Compound & Space group & Functional & CIE 1976 lightness & CIELAB a* & Yellowness (b*) & C* value in CIELAB color space \\
\hline
Sc2Pd3Si & P63/mmc & DFT-r2SCAN & 79 & 4 & 1 & 5 \\
PtRh$_2$ & Immm & DFT-r2SCAN & 92 & 0.00 & 3 & 3 \\
IrLa$_2$Pd & P2$_1$/m & DFT-r2SCAN & 78 & -3 & 1 & 3 \\
Cu$_5$Mg$_7$Y & Imm2 & DFT-r2SCAN & 83 & 6 & 4 & 7 \\